Simulation summary

Crystal	Case	Theory	Remark	Result
Rh(C2H4)2Cp adsorbed on Rh(111) precovered with 5.1 O per nm²	1.57 nm² cell	optB88-vdW//rev-vdW-DF2	the same calculation in rev-vdW-DF2 missed its lab check on clean surfaces	formation energy (against Rh(C2H4)2Cp(g)) -1.49 eV; change in adsorption energy from the clean surface (positive if weaker) -0.11 eV
F on O's site in amorphous Ga-Zn oxide (Ga:Zn = 1:1)	at an O site originally bonded to Ga at 1.88 Å, Ga at 1.88 Å, Ga at 1.97 Å, Fermi level at the conduction band minimum, against ½F2 and ½O2	HSE06 (relaxed in HSE06)	a learned potential made the glass; not checked against measurements; one site in one model	formation energy (charge +1) 0.56 eV; formation energy (charge -1) 0.66 eV
surface-bound SiN(CH3)2 on silicon-terminated tetragonal MoSi2(112)	-	RPBE//rev-vdW-DF2	the same calculation in rev-vdW-DF2 missed its lab check; some starts fell apart, so it may be short-lived	formation energy (against CH4(g), NH3(g), SiH4(g) and H2(g)) 2.20 eV
atomic O adsorbed on Mo(110) precovered with 16.9 Si per nm²	1.12 nm² cell	r2SCAN+rVV10//rev-vdW-DF2	the same calculation in rev-vdW-DF2 missed its lab check on clean surfaces; the surface itself rearranges; the layer rearranges into a higher form than its reference, and a lower one may exist	formation energy (against H2O(g) and H2(g)) -0.98 eV; change in adsorption energy from the clean surface (positive if weaker) 0.94 eV
CCHCCH2O adsorbate on Ru(10-11)	-	optB88-vdW//rev-vdW-DF2	the same calculation in rev-vdW-DF2 missed its lab check	formation energy (against CH4(g), H2O(g) and H2(g)) 3.37 eV
an O vacancy near the interface of amorphous Al2O3 on amorphous InGaZnO4	1.4 Å into the amorphous Al2O3 from interface 2, at a site bonded to 3 Al, Fermi level at the VBM of amorphous InGaZnO4, against O2 molecules	r2SCAN	one site in one model; not checked against measurements	formation energy (charge +1) 5.15 eV; formation energy (charge 0) 6.88 eV
F on O's site in amorphous In2O3	at an O site originally bonded to In at 2.10 Å, In at 2.18 Å, In at 2.21 Å, In at 2.22 Å, Fermi level at the conduction band minimum, against ½F2 and ½O2	HSE06 (relaxed in HSE06)	a learned potential made the glass; not checked against measurements; one site in one model	formation energy (charge +1) -1.31 eV
Ir(CH3C(O)CC(CH3)O)(C2H4)2(ads) on Ir(111)	-	optB88-vdW//rev-vdW-DF2	the same calculation in rev-vdW-DF2 missed its lab check; some starts fell apart, so it may be short-lived	formation energy (against Ir(s), CH4(g), H2O(g) and H2(g)) 7.90 eV
SiF2N(CH3)2 adsorbate on the silicon-terminated (111) face of TiSi2 in the C54 structure	-	optB88-vdW//rev-vdW-DF2	the same calculation in rev-vdW-DF2 missed its lab check	formation energy (against CH4(g), NH3(g), SiH4(g), HF(g) and H2(g)) -2.48 eV
Cl interstitial in amorphous In-Ga-Zn-O (In:Ga:Zn = 4:2:3)	at a site where it rests at charge -1 as a chloride ion, with Cl bonded to Zn at 2.39 Å, In at 2.78 Å, In at 2.82 Å, Fermi level at the conduction band minimum, against ½Cl2	HSE06 (relaxed in HSE06)	a learned potential made the glass; not checked against measurements; one site in one model	formation energy (charge -1) -1.33 eV
fluorine-on-oxygen substitutional defect in amorphous indium-gallium-zinc oxide (In:Ga:Zn molar ratio of 1:3:6)	at an O site originally bonded to Ga at 1.79 Å, Zn at 1.90 Å, Zn at 2.00 Å, Fermi level at the conduction band minimum, against ½F2 and ½O2	r2SCAN	a learned potential made the glass; not checked against measurements; one site in one model; a lower form of another sort isn't counted	formation energy (charge +1) -0.63 eV
interstitial H near the interface of SiO2 on Si(110)	0.0 Å into the Si from interface 2, bonded to 1 O at charge +1, bonded to 1 Si at charge -1, Fermi level at the VBM of Si, against H2 molecules	HSE06	one site in one model; not checked against measurements	formation energy (charge 0) 1.48 eV; formation energy (charge -1) 2.04 eV
chlorine-on-oxygen substitutional defect in amorphous indium-gallium-zinc oxide (In:Ga:Zn molar ratio of 1:1:2)	at an O site originally bonded to Zn at 1.97 Å, Zn at 2.07 Å, In at 2.13 Å, In at 2.29 Å, Fermi level at the conduction band minimum, against ½Cl2 and ½O2	HISS	a learned potential made the glass; not checked against measurements; one site in one model	formation energy (charge +1) 2.08 eV
CuO(cod) adsorbed on Cu(111)	cod: 1,5-cyclooctadiene	RPBE//rev-vdW-DF2	the same calculation in rev-vdW-DF2 missed its lab check	formation energy (against Cu(s), CH4(g), H2O(g) and H2(g)) 10.59 eV
nitrogen-on-oxygen substitutional defect in amorphous indium-gallium-zinc oxide (In:Ga:Zn molar ratio of 3:1:2)	at an O site originally bonded to In at 2.10 Å, In at 2.18 Å, In at 2.21 Å, In at 2.27 Å, Fermi level at the conduction band minimum, against ½N2 and ½O2	HISS	a learned potential made the glass; not checked against measurements, and a related check on crystals missed; a single hole may be bound too weakly; one site in one model	formation energy (charge 0) 4.96 eV
amorphous gallium zinc oxide (Ga:Zn = 5:1 in atomic ratio) with interstitial fluorine	at a site where it rests at charge -1 as a fluoride ion, with F bonded to Ga at 1.96 Å, Ga at 2.00 Å, Fermi level at the conduction band minimum, against ½F2	HSE06 (relaxed in HSE06)	a learned potential made the glass; not checked against measurements; one site in one model	formation energy (charge -1) -3.65 eV
F_O in low-density a-InGaZnO4 (4.75 g/cm³)	at an O site originally bonded to Ga at 1.80 Å, Zn at 1.91 Å, Zn at 2.10 Å, Fermi level at the conduction band minimum, against ½F2 and ½O2	HSE06 (relaxed in HSE06)	a learned potential made the glass; not checked against measurements; one site in one model	formation energy (charge +1) -0.59 eV; formation energy (charge -1) 0.26 eV
a-ZrO2/a-Al2O3 interface with a nearby oxygen vacancy	3.1 Å into the amorphous Al2O3 from interface 2, at a site bonded to 3 Al, Fermi level at the VBM of amorphous ZrO2, against O2 molecules	HISS	one site in one model; the defect moves or rebonds away from this site; not converged with the cell's size; a lower structure may be missing; not checked against measurements	formation energy (charge +2) -3.24 eV
Ru(acac)(CO)2 adsorbed on Al-terminated RuAl(100)	acac: acetylacetonate	rev-vdW-DF2	this method missed its lab check	formation energy (against Ru(s), CH4(g), H2O(g) and H2(g)) 5.46 eV
CCHCHCHO adsorbate on W(110)	-	rev-vdW-DF2	this method missed its lab check	formation energy (against CH4(g), H2O(g) and H2(g)) 2.24 eV
TiCl2* on Al-terminated Al3Ti(110)	-	r2SCAN+rVV10//rev-vdW-DF2	the same calculation in rev-vdW-DF2 missed its lab check	formation energy (against Ti(s), HCl(g) and H2(g)) -3.96 eV
substitutional F on the O site in amorphous In-Zn-O (In:Zn = 1:1)	at an O site originally bonded to Zn at 1.92 Å, Zn at 1.96 Å, Zn at 2.04 Å, In at 2.21 Å, Fermi level at the conduction band minimum, against ½F2 and ½O2	DD-PBE0	a learned potential made the glass; not checked against measurements; one site in one model; includes a lasting rearrangement of the glass	formation energy (charge +1) -1.44 eV
cyclo-CCCCHCH adsorbed on the Al/Ir-terminated IrAl(110) surface	-	rev-vdW-DF2	this method missed its lab check	formation energy (against CH4(g) and H2(g)) 7.80 eV
substitutional Cl on the O site in amorphous In-Zn-O (In:Zn = 2:1)	at an O site originally bonded to Zn at 1.87 Å, In at 2.04 Å, Zn at 2.05 Å, Fermi level at the conduction band minimum, against ½Cl2 and ½O2	HSE06 (relaxed in HSE06)	a learned potential made the glass; not checked against measurements; one site in one model	formation energy (charge +1) 0.82 eV; formation energy (charge -1) 2.00 eV